First-principles data

- Mo1 S8 Ta1 W2 [#8], S-site As (AsS) (site 1 of 8), 1 in every 32 substituted: LDA density of states within about 0.4 eV of the Fermi level 0.358 states/eV per atom